{"compound": "(0001) face of ruthenium with 25% of its hcp hollows filled by oxygen in a 2×2 superstructure", "system": "surface Ru atom (bonded to 9 Ru, and to O of the adsorbate; 1.2 Å below the adsorbate-free surface's top heavy atom) beside the adsorbed product of the step MeOH → OMe* + H* (MeOH dissociates at a bond to H), coverage 0.99 per nm²", "method": "r2SCAN on r2SCAN+rVV10 geometries", "remark": "the product may have lower forms", "ground-state Bader charge of Ru [e]": 0.16, "QTAIM charge of Ru in the presence of the core hole, including the hole's charge [e]": -0.14}